Calculated properties

[r2SCAN] MAX-phase Ti2GaN: shear modulus = 121 GPa, modulus of elasticity = 294 GPa
[r2SCAN] Ti2Ta3B6 in Cmmm: shear modulus = 233 GPa, modulus of elasticity = 545 GPa
[r2SCAN] ErNi2Si2 in I4/mmm, tetragonal: shear modulus = 77 GPa, modulus of elasticity = 198 GPa
[r2SCAN] MgPt7 in Fm-3m, cubic: shear modulus = 72 GPa, modulus of elasticity = 196 GPa
[r2SCAN+rVV10] Sr2ZnS3 in Pnma, orthorhombic: shear modulus = 33 GPa, modulus of elasticity = 83 GPa
[r2SCAN] SmPdGa in Pnma, orthorhombic: shear modulus = 23 GPa, modulus of elasticity = 63 GPa
[r2SCAN] Li4Ta3NbO12 in R3, rhombohedral: shear modulus = 86 GPa, modulus of elasticity = 211 GPa
[r2SCAN+rVV10] AsSe2 in P21, monoclinic: shear modulus = 11 GPa, modulus of elasticity = 28 GPa
[r2SCAN] TiFe14Al in Cmmm, orthorhombic: shear modulus = 76 GPa, modulus of elasticity = 197 GPa
[r2SCAN+rVV10] Li3Cd2In3 in R3m, rhombohedral: shear modulus = 11 GPa, modulus of elasticity = 29 GPa
[r2SCAN+rVV10] AgCuHgSiS4 in I-4, tetragonal: shear modulus = 21 GPa, modulus of elasticity = 58 GPa
[r2SCAN] CaAg2Al3 in P6/mmm, hexagonal: shear modulus = 54 GPa, modulus of elasticity = 133 GPa
[r2SCAN] MgZn4S5 in Cmc21, orthorhombic: shear modulus = 31 GPa, modulus of elasticity = 82 GPa
[r2SCAN+U] RbNiAsO4 in R-3: shear modulus = 27 GPa, modulus of elasticity = 71 GPa
[r2SCAN] Zn3AlRhO6 in R3m: shear modulus = 58 GPa, modulus of elasticity = 157 GPa
[r2SCAN] Ge3SiO8 in P3221, trigonal: shear modulus = 31 GPa, modulus of elasticity = 75 GPa
[r2SCAN] Gd4Mo4O11 in Pbam, orthorhombic: shear modulus = 70 GPa, modulus of elasticity = 184 GPa
[r2SCAN+rVV10] Ag2ZrTe3 in C2/m, monoclinic: shear modulus = 18 GPa, modulus of elasticity = 47 GPa
[r2SCAN+rVV10] Mg2CdZn2Te5 in C2, monoclinic: shear modulus = 17 GPa, modulus of elasticity = 45 GPa
[r2SCAN+U] nickel(II) carbonate in R-3c, rhombohedral: shear modulus = 77 GPa, modulus of elasticity = 197 GPa
[r2SCAN] ScHf2C3 in P-3m1, trigonal: shear modulus = 147 GPa, modulus of elasticity = 358 GPa
[r2SCAN] SrCa2CdO4 in R-3m, rhombohedral: shear modulus = 62 GPa, modulus of elasticity = 157 GPa
[r2SCAN] OsGe in P213, cubic: shear modulus = 72 GPa, modulus of elasticity = 193 GPa
[PBEsol] Hf2CoIn in P4/mmm: shear modulus = 36 GPa, modulus of elasticity = 99 GPa